First-principles data

optB88-vdW on rev-vdW-DF2 geometries run on anatase-type TiO2 with a clean exposed (101) plane, ordered monolayer of the phosphonic acid C12H11O3P (R-PO(OH)2 → RPO3H* + H*, R = biphenyl-4-yl, H* on a surface anion), surface density 3.45 molecules per nm², 2 in each cell (remark: not checked against measurements) finished: energy of reaction per attached molecule starting from the unfunctionalised substrate and the gas (negative if downhill) = -3.19 eV